DFT results

Zn3TeO6 (R-3), (11-20) surface; r2SCAN meta-GGA; valence band maximum below the vacuum level: 6.70 eV
LiBTeO$_5$ (100) surface (P$\bar{1}$); r2SCAN meta-GGA; valence band maximum below the vacuum level: 7.44 eV
InGaAs$_2$ (100) surface (Pmn2$_1$); r2SCAN+rVV10; valence band maximum below the vacuum level: 5.15 eV
HgAl2Se2 (P-3m1), (0001) surface; r2SCAN+rVV10; valence band maximum below the vacuum level: 5.68 eV